{"compound": "ordered K1.5Na1.5H2F", "space_group": "Cm, monoclinic", "method": "r2SCAN+D3(BJ)", "remark": "doubtful: it includes the strain energy of another functional's geometry", "formation energy [eV/atom]": -1.15}
{"compound": "Lu2HfN3", "space_group": "P-3m1", "method": "HSE06 hybrid DFT", "formation energy [eV/atom]": -1.89}
{"compound": "MoAg2", "space_group": "R-3m, rhombohedral", "method": "HSE06 hybrid DFT", "formation energy [eV/atom]": 0.50}
{"compound": "InGaV2O8", "space_group": "C2/m", "method": "HSE06 hybrid DFT", "formation energy [eV/atom]": -2.17}
{"compound": "CaLa2Ru", "space_group": "R-3m", "method": "MS-PBEl", "formation energy [eV/atom]": -0.11}
{"compound": "BeCd5Se2Te4", "space_group": "P3m1, trigonal", "method": "DFT (PBEsol)", "formation energy [eV/atom]": -0.39}
{"compound": "TaCu", "space_group": "Pmmn, orthorhombic", "method": "rSCAN", "remark": "doubtful: it includes the strain energy of another functional's geometry", "formation energy [eV/atom]": 0.09}
{"compound": "ordered Hf1.5Zr0.5MoN3", "space_group": "P-6m2, hexagonal", "method": "SCAN", "remark": "doubtful: it includes the strain energy of another functional's geometry", "formation energy [eV/atom]": -1.23}